Within DFT-r2SCAN, a Zn_Ga center (6-fold site) in InGaSb2 (Cm, #8) (1/8 substitution) is found to have a near-Fermi-level density of states (DOS, window half-width ≈ 0.4 eV) of 0.359 states/eV per atom.
Within DFT-HSE06, the (010) surface of Mg2SnS3 (Immm) (13.7 Å film) is found to have an E_vac − E_VBM of 4.6 eV.
A two-dimensional (2D) nanosheet of InSbSe3 (R3m, #160) (1L nanosheet) was studied in PBE+D3(BJ), where its conduction-band effective mass equals 0.14 m_e.
P substituting for Se in WSeTe (P63mc) (1 in 8) was studied in r²SCAN+D3(BJ), where its substitutional energy equals 1.1 eV.
Within DFT (LDA), a Zn_Pt center in orthorhombic PtSi (Pnma, #62) (Zn doping level: 6.25%) is found to have a near-Fermi-level density of states (DOS, window half-width ≈ 0.4 eV) of 0.259 states/eV per atom.
Within MEAM (force field), a Cu3Au-type VPt3(111) slab (thickness t = 6.8 Å) is found to have a surface energy γ of 2.1 J/m^2.
a thortveitite-type Cd2As2O7(110) slab (C2/m, #12) (thickness t = 16.4 Å) was studied in MACE-MPA-0 (machine-learned potential), where its surface energy γ equals 0.4 J/m^2.
Pb4Sn3S2Se5 (C2, #5) was studied in DFT-PBEsol, where its a equals 7.317 Å, its b equals 29.61 Å and its unit cell dimension c equals 4.221 Å.
Ge2SiN4 (I-42d) was studied in MS2, where its theoretical largest gap near E_F equals 2.635 eV and its theoretical E_LUMO − E_HOMO equals 2.635 eV.
A neutral Te_Se center (site 1 of 2) in a sheet of MoSeTe (36-atom host supercell) was studied in optB88-vdW (remark: doubtful), where its E_vac − E_VBM equals 5.0 eV.
Within PET-OMat-S (machine-learned potential), Ga2NAs (P3m1, #156) is found to have an atomic volume of 17 Å3/atom.
Co3NiSi2 (Pm, #6) was studied in DFT-PBEsol, where its formation enthalpy equals -0.6 eV/atom.
AgCrSSe (R3m) was studied in DFT-PBE, where its maximum local spin moment equals 2.752 μ_B.
Within PBE+D3(BJ), a Sb4SeTe5(010) slab (Cm, #8) (thickness t = 6.3 Å) (remark: doubtful: it includes the strain energy of another functional's geometry) is found to have a surface energy γ of 0.7 J/m^2.
Within DFT-HSE06, a MgSc2GeO6(010) slab (P21/c, #14) (thickness t = 8.0 Å) is found to have a theoretical direct band gap of 4.529 eV.
NaYS2 (R-3m, #166) was studied in DFT-PBEsol, where its theoretical direct band gap equals 2.971 eV.
Within PBE+D3(BJ), a two-dimensional (2D) nanosheet of WMoS2Se2 (Cm, #8) (2 ML) (remark: doubtful) is found to have an EA of 3.9 eV.
Within PET-OMat-S (machine-learned potential), a NiCu2(111) slab (Fm-3m, #225) (thickness t = 9.5 Å) is found to have a surface energy γ of 1.2 J/m^2.
Within PET-OMat-S (machine-learned potential), a neutral V_Zn center in BaMg2Zn2Si3 (P-4m2, #115) (32-atom cell, μ_i = μ_i(pure element)) is found to have a formation energy E_f of 0.8 eV.
Within DFT-PBE, HfTi2N3 (P-3m1, #164) is found to have a near-Fermi-level density of states (DOS, window half-width ≈ 0.2 eV) of 0.375 states/eV per atom.
Within SevenNet-l3i5 (machine-learned potential), Y2ScInN4 (R-3m, #166) is found to have a K_0 of 174 GPa.
a HfSi2(100) slab (Fddd, #70) (thickness t = 3.8 Å) was studied in PET-MAD-S 1.6 (machine-learned potential), where its surface energy γ equals 1.9 J/m^2.
Within DFT-PBE, Sb substituting for W in delta-WN (P-6m2) (5.56% Sb) is found to have an a of 2.878 Å, a unit cell dimension c of 2.992 Å, a mean distance between the dopant and its 6 nearest neighbours of 2.429 Å and a ΔV_atom/V_atom of 3.827 %.
Within SevenNet-0 (machine-learned potential), a neutral Nb vacancy in Nb3Sb (Pm-3n) (32-atom cell, Nb-rich) is found to have a formation energy E_f of 1.1 eV.
Within DFT-PBEsol, a neutral Ga vacancy in InGaNAs (P3m1) (36-atom cell) is found to have a largest displacement magnitude among host-lattice atoms of 0.452 Å.
Within DFT-PBE, ZnP2O6 (C2/c, #15) is found to have a minimum distance between any two atoms of 1.493 Å.
Within DFT-PBE, a neutral V_Cu center (5-fold site) in LiCuO (C2/m, #12) (24-atom host supercell) (remark: doubtful: the moment doesn't fit the electron count, so bands are partly filled on this k-mesh) is found to have a M_tot per cell of 0.874 μ_B and a maximum local spin moment of 0.141 μ_B.
A neutral Ge vacancy (next to 2 Ge and 2 Si) in SiGe (Cm) (30-atom cell, Ge-rich) was studied in MS2 (remark: doubtful: it includes the strain energy of another functional's geometry), where its formation energy E_f equals 4.0 eV.
Within MACE-MPA-0 (machine-learned potential), a neutral V_O center in delafossite CuScO2 (R-3m, #166) (28-atom cell, μ_i = μ_i(pure element)) is found to have a formation energy E_f of 5.2 eV.
LiYAlSi2 (Imm2, #44) was studied in PET-OMat-S (machine-learned potential) (remark: without LO-TO splitting), where its highest Γ-point phonon frequency equals 382 cm⁻¹.
Within HSE06@PBE, Bi substituting for Mo (next to 4 S and 2 Se) in a sheet of MoSSe (8.33% Bi) is found to have a theoretical largest gap near E_F of 0.635 eV, a theoretical E_LUMO − E_HOMO of 0.635 eV, a M_tot per cell of 1 μ_B and a maximum local spin moment of 0.252 μ_B.
Within DFT-PBE, a B_Si center (site 3 of 7) in GeSi7 (P1, #1) (1/28 substitution) is found to have a theoretical largest gap near E_F of 0.535 eV and a theoretical E_LUMO − E_HOMO of 0.000 eV.